Simulation summary

Na2Mg(CO3)2 (R-3); PBE0; magnetic moment per atom: 0.00 μB/atom
PtLaGe₃ (I4mm); r2SCAN; magnetic moment per atom: 0.00 μB/atom
Co₄Sr₃BaO₁₂ (Pmm2); r2SCAN+U; magnetic moment per atom: 0.00 μB/atom
AgKCsSb (Pbcm); r2SCAN+rVV10; magnetic moment per atom: 0.00 μB/atom
Ni7O8 (C2/m); r2SCAN+U; magnetic moment per atom: 0.27 μB/atom
TlRbTe (P4/nmm); r2SCAN+rVV10; magnetic moment per atom: 0.00 μB/atom
InRbS₂ (I4̄m2); r2SCAN; magnetic moment per atom: 0.00 μB/atom
Cd₃Cu₂O₄Cl₂ (I4/mmm); r2SCAN; magnetic moment per atom: 0.00 μB/atom
PbOHI (Pnma); r2SCAN; magnetic moment per atom: 0.00 μB/atom
Al₂BiSbO₆ (P6₃); r2SCAN+rVV10; magnetic moment per atom: 0.00 μB/atom
BaNaO (P4/nmm); r2SCAN; magnetic moment per atom: 0.00 μB/atom
AcSrAsTe (P4/nmm); r2SCAN+rVV10; magnetic moment per atom: 0.00 μB/atom
Mn₂Mg₂AsCl₅ (P3̄m1); r2SCAN+U+rVV10; magnetic moment per atom: 0.00 μB/atom
Nd₄O₄BrCl₃ (P4mm); PBE (remark: 4f moments left out); magnetic moment per atom: 0.00 μB/atom
B₄O₅F₂ (Pna2₁); r2SCAN; magnetic moment per atom: 0.00 μB/atom
TaCo2RhH (P4/mmm); r2SCAN; magnetic moment per atom: 0.19 μB/atom